First-principles data

v2-sregTM gives a sheet of Hf2TiSe2Te4 a work function of 5.07 eV. optB88-vdW gives the (001) surface of Ba3Pd4Zn4 [I-43m] (7.9 Å film) a work function of 3.93 eV. PBEsol predicts that the (110) facet of tetragonal Y₅RhAu₄ [P4/mmm, No. 123] (5.0 Å film) has a work function of 3.30 eV. r2SCAN+D3(BJ)-ATM predicts that the (0001) facet of rhombohedral Ag₅Al₂ [R3̄m, No. 166] (15.8 Å film) (remark: doubtful) has a work function of 4.48 eV.